{"compound": "single-silanol-terminated (101) surface of α-cristobalite SiO2 with a hydroxyl density of 4.9 nm⁻²", "system": "etch step (*O)3SiF + MeOH(g) → (*O)2SiF(OCH3) + *OH (MeOH breaking the Si-O back bond), simulation box with 1.63 nm² in-plane area", "method": "transition-state theory on HSE06-D3(BJ)//r2SCAN+rVV10", "remark": "r2SCAN+rVV10 missed its lab check on barriers; a higher saddle may lie on the way", "log10 of the forward rate per vacant site (s⁻¹) from the gas at a reactant partial pressure of 1 Torr and 250 °C": -7.1, "log10 of the forward rate per vacant site (s⁻¹) from the gas at a reactant partial pressure of 1 Torr and 600 °C": -3.5, "log₁₀ of the surface reaction rate constant k (s⁻¹) from the adsorbed state at 25 °C": -13.5, "log₁₀ of the surface reaction rate constant k (s⁻¹) from the adsorbed state at 250 °C": -2.5, "log₁₀ of the surface reaction rate constant k (s⁻¹) from the adsorbed state at 600 °C": 3.3}
{"compound": "clean stepped Si(001)-2×1 with rebonded SB steps", "system": "reaction Si3H8(g) → SiH(SiH3)2* + H* (dissociative adsorption) at two neighbouring rebonded atoms at a step's foot (bare Si and bare Si), slab model with a 4.73 nm² lateral cell", "method": "transition-state theory on rev-vdW-DF2//r2SCAN+rVV10", "remark": "r2SCAN+rVV10 missed its lab check on barriers; other bonds change too; the steps were kept buckled, though a level form with spins is lower in some methods", "log10 of the rate in s⁻¹ per unoccupied site for gas-phase reactant at 1 Torr crossing the barrier at 600 °C": 4.4, "log10 of the rate in s⁻¹ per unoccupied site for gas-phase reactant at 1 Torr crossing the barrier at 800 °C": 3.8, "log10 of the rate in s⁻¹ per unoccupied site for gas-phase reactant at 1 Torr crossing the barrier at 1000 °C": 3.4, "log10 k (s⁻¹) for barrier crossing from the adsorbed state, 400 °C": 11.7, "log10 k (s⁻¹) for barrier crossing from the adsorbed state, 600 °C": 11.9, "log10 k (s⁻¹) for barrier crossing from the adsorbed state, 800 °C": 12.1}